Simulation summary

* near-interface V_Si-H defect at SiO2 on the polar faces of 4H-SiC, 0.7 Å into the 4H-SiC from its (0001) silicon-face interface with SiO2 (interface 1): HSE06 (remark: one site in one model; this method missed its lab check) C-13 isotropic hyperfine constant (A_iso) on the maximum-spin atom, charge state 0 94.3 MHz